Within Boltzmann equation in PET-MAD, on a structure that the potential relaxed and DFT didn't, Zn2AsN3 (Cmc21) (temperature: 300) is found to have a mean lattice thermal conductivity at 300 K by the Boltzmann equation in a learned potential of 40.88 W/(m K), a lattice thermal conductivity in its best direction at 300 K by the Boltzmann equation in a learned potential of 42.37 W/(m K), a lattice thermal conductivity in its worst direction at 300 K by the Boltzmann equation in a learned potential of 39.72 W/(m K), a ratio of the best direction's lattice thermal conductivity to the worst's at 300 K by the Boltzmann equation in a learned potential of 1.07, a mean lattice thermal conductivity with one isotope of each element at 300 K by the Boltzmann equation in a learned potential of 42.90 W/(m K) and a mean width of the phonons, as a share of their frequency, at 300 K by the Boltzmann equation in a learned potential of 0.92 %.

Hf2ZrN4 (C2/m) (temperature: 300) was studied in Boltzmann equation in PET-MAD, on a structure that the potential relaxed and DFT didn't, where its mean lattice thermal conductivity at 300 K by the Boltzmann equation in a learned potential equals 12.68 W/(m K), its lattice thermal conductivity in its best direction at 300 K by the Boltzmann equation in a learned potential equals 15.85 W/(m K), its lattice thermal conductivity in its worst direction at 300 K by the Boltzmann equation in a learned potential equals 10.38 W/(m K), its ratio of the best direction's lattice thermal conductivity to the worst's at 300 K by the Boltzmann equation in a learned potential equals 1.53, its mean lattice thermal conductivity with one isotope of each element at 300 K by the Boltzmann equation in a learned potential equals 12.82 W/(m K) and its mean width of the phonons, as a share of their frequency, at 300 K by the Boltzmann equation in a learned potential equals 1.56 %.